Q: What does r2SCANh give for PtTe15O48 (R-3)?
A: The energy of formation is -0.84 eV per atom.

Task: estimate the r2SCAN result for La3Os2Ru6Th (#166).
Answer: energy of formation -0.18 eV per atom

Task: estimate the r2SCAN+rVV10 result for fcc In.
Answer: energy of formation 0.00 eV per atom

Q: What does r2SCAN+rVV10 give for Al2BaIn2 (#139)?
A: The energy of formation is -0.37 eV per atom.

Q: What does r2SCAN give for Ge5Ru3Y2 (#128)?
A: The energy of formation is -0.67 eV per atom.

Task: estimate the r2SCAN+rVV10 result for As2In2Sr (#194).
Answer: energy of formation -0.80 eV per atom

Task: estimate the r2SCAN result for AlCsLa8O40Ta8Ti3 (#2).
Answer: energy of formation -3.35 eV per atom

Task: estimate the r2SCAN result for In2N6W3 (#182).
Answer: energy of formation -0.33 eV per atom